Computed values

- trigonal Al$_{3}$GaIn$_{2}$P$_{6}$ [P3m1, #156], neutral In vacancy (site 2 of 2), calculated in a cell of 36 atoms: DFT (LDA) (remark: doubtful) calculated widest gap near the Fermi level 0.386 eV
- tetragonal Ag$_{7}$Cu [I4/mmm, #139], neutral O interstitial, Ag-rich case, periodic cell with 32 atoms: r²SCAN+rVV10 (remark: doubtful) formation energy -0.11 eV
- PtPbBi6I12 [R-3], Br substituting for I (3-fold site), 1 in 24: r²SCANh calculated widest gap near the Fermi level 1.881 eV, calculated gap between filled and empty levels 1.881 eV
- stannite Cu$_{2}$GeSe$_{4}$Zn, Mn at the Ge position, on 1 of 4 sublattice sites: DFT-HSE06 net spin moment of the cell 3.002 μB, largest spin moment on one atom 4.307 μB